Computed values

formula, space group, case, functional, calculated energy gap [eV]
Sc2Pd2Ga (100), "Immm, No. 71", 8.5 Å film, HSE06, 0.00
Cs2TeCl4Br2 (100), "I4/mmm, No. 139", 11.3 Å film, v2-sregTM, 2.63
HfMoGe, Pnma, "(001) surface, 12.4 Å film", HSE06, 0.00
YLuInSc3Pd6, "Imm2, No. 44", -, HSE06, 0.00
Cs4PtO4 (001), "I4/m, No. 87", 8.8 Å film, PBEsol, 0.00
PbCd2Se3 (010), "C2/c, No. 15", 6.2 Å film, HSE06, 1.07
YRhPdZn (110), "F-43m, No. 216", 9.1 Å film, HSE06, 0.00
HfCo4Ge6, I-42m, "(001) surface, 12.8 Å film", HISS, 0.00
PtCu2Al, "I-4m2, No. 119", -, r²SCAN+SOC, 0.00
Ti4IrRh, P4/mmm, -, r²SCAN, 0.00
Ta5Ru6Pt (001), "Immm, No. 71", 12.7 Å film, r²SCAN, 0.00
MnFeAl2, "Fm-3m, No. 225", -, HSE06, 0.00
Na2Li2MgZnTe4, "Cm, No. 8", -, HSE06, 2.04
Ca2AsI (11-20), "R-3m, No. 166", 8.7 Å film, r²SCAN+rVV10, 1.68
LiPoO2Br (001), "P2_1/m, No. 11", 14.4 Å film, HSEsol, 2.81
W5Ta2Mo2, "Immm, No. 71", -, r²SCAN, 0.00